First-principles data

ZrPbO3 in P4mm by DFT-PBE → formation energy -2.50 eV/atom
ordered MgS0.5Se0.5 in P3m1 by PBEsol+SOC (remark: doubtful: it includes the strain energy of another functional's geometry) → formation energy -1.31 eV/atom
Pt3TiSi4 in Pm by DFT-PBE → formation energy -0.61 eV/atom
GeSi15 in Amm2 by PET-OMAD-S (machine-learned potential) → formation energy 0.00 eV/atom